First-principles data

Formula	Case	Theory	Remark	Core-level C 1s binding-energy shift (relative to C bonded to 3 H and Ga in gaseous GaMe3) [eV]
α-cristobalite SiO2(101) with 4.9 single silanols per nm²	C atom (in C2H6GaO3; bonded to 3 H and Ga) of the adsorbed product of the step O-GaMe2* + O3 → O-GaMe(CH2-OOOH)* (earlier: GaMe3 binds at O-H and loses Me as CH4), coverage 0.61 per nm²	HSE06 ΔSCF on r²SCAN+rVV10 geometries	not checked against measurements; the product may have lower forms	-0.13